Within DFT-HSE06, the (100) face of GaInAg2Se2Te2 (C2) (film thickness 12.5 Å) is found to have a surface energy of 0.51 J/m2. Within DFT-r2SCAN, an antimony atom occupying a lead lattice site (Sb_Pb) (9-fold site) in strontium lead fluoride Sr5Pb3F (Fmmm) (substitution level 1/12) is found to have a lattice constant a of 12.32 Å, a lattice constant b of 12.29 Å, a lattice constant c of 15.96 Å, a mean distance from the doped site to its 9 nearest neighbours of 3.441 Å and a change in volume per atom of -0.485 %. LaPdGeP (P4/nmm) was studied in DFT-PBEsol, where its density of states within about 0.4 eV of the Fermi level equals 0.503 states/eV per atom. Within DFT-r2SCAN, the (100) face of Ni4Cu3 intermetallic (I4/mmm) (film thickness 6.2 Å) is found to have a density of states within about 0.2 eV of the Fermi level of 0.758 states/eV per atom, a spin polarisation near the Fermi level of -54.27 % and a largest spin moment on one atom of 0.841 μB. The (100) face of barium zinc aluminum silicide BaZnAlSi2 (I-4m2) (film thickness 6.7 Å) was studied in HSEsol, where its calculated band gap equals 0.00 eV. Within DFT (LDA), an iridium atom occupying a zinc lattice site (Ir_Zn) in gahnite (Al2ZnO4) (substitution level 1/8) is found to have a net spin moment of the cell of 3 μB and a largest spin moment on one atom of 1.976 μB. The (100) face of Pd7Ni5 intermetallic (C2/m) (film thickness 16.3 Å) was studied in SOGGA (remark: doubtful: it includes the strain energy of another functional's geometry), where its surface energy equals 2.09 J/m2. The (110) face of Rh4CoNi4 intermetallic (I4/mmm) (film thickness 10.8 Å) was studied in DFT (LDA), where its calculated band gap equals 0.00 eV. Within HISS, the (11-20) face of magnesium zinc oxide MgZn2O3 (P-3m1) (film thickness 6.0 Å) is found to have an ionization energy of 6.34 eV. Within DFT-HSE06, the (100) face of AgSbS2 (Pnma) (film thickness 9.3 Å) is found to have an ionization energy of 6.08 eV. Within DFT-r2SCAN, a neutral iron antisite on the cobalt site (Fe_Co) in alpha′-FeCo (calculated in a cell of 32 atoms) is found to have a mean outward shift of the defect site's first shell of neighbours of 0.002 Å and a largest shift of a host atom of 0.005 Å. Within DFT-PBEsol, Ca2Pd6Sn intermetallic (P-3m1) is found to have a volume of 18.5 Å³/atom.